According to r2SCAN + one-dimensional multiphonon theory with HSE06 coupling, Hf-site Ta adjacent to Hf-site Ba (Ta_{Hf}–Ba_{Hf}) in m-hafnium dioxide (overall spin moment 0 μB when the defect charge is -1, 1 μB when it is -2) (remark: such values missed their lab check badly, and real capture can be far faster) has a direct nonradiative multiphonon electron capture cross section at T = 300 K, initial charge state -1 of 3.9e-17 cm².

At the HISS + one-dimensional multiphonon theory with HSE06 coupling level, Si-site Mg adjacent to Si-site Mg (Mg_{Si}–Mg_{Si}) in 4H-silicon carbide (hexagonal and quasi-cubic Si sites, net spin 5 μB at charge +1 and 4 μB at charge 0, metastable configuration at charge 0) (remark: the spin is unsure; from an extrapolated curve; such values missed their lab check badly, and real capture can be far faster) shows a direct nonradiative multiphonon hole capture cross section at T = 300 K, initial charge state 0 of 1.2e-14 cm².